DFT results

Crystal; Case; Theory; Remark; Result
dangling bond on an As atom bonded to one Al, one Ga and one In, near the interface of Al₂O₃ with As-terminated In₀.₅Ga₀.₅As(001); 1.1 Å into the In0.5Ga0.5As from interface 1, the upper As-terminated (001) face of In0.5Ga0.5As against Al2O3, total charge 0, reaction: among the atoms of As• + NH3, a step that breaks As-As and N-H and forms As-H and As-N; HISS; "one path at one site in one model; an end point may not be fully relaxed; not checked against measurements"; "energy of the initial state relative to the neutral dangling bond alone and NH3 in the gas -0.37 eV; energy of the final state relative to the neutral dangling bond alone and NH3 in the gas 0.36 eV"
near-interface Ga dangling bond with three N back-bonds at SiO₂ on both polar faces of GaN; 0.7 Å into the GaN from interface 1, the Ga face, (0001), of GaN against SiO2, total charge 0, reaction: Ga• + NH3 → Ga-NH2 + H; HISS; "one path at one site in one model; the dangling bond's spin starts on another atom; the released atom ends up bonded, not free; only one step of a longer route, starting from an intermediate; not checked against measurements"; "energy of the initial state relative to the neutral dangling bond alone and NH3 in the gas -1.41 eV; energy of the transition state relative to the neutral dangling bond alone and NH3 in the gas 0.12 eV; energy of the final state relative to the neutral dangling bond alone and NH3 in the gas -0.25 eV"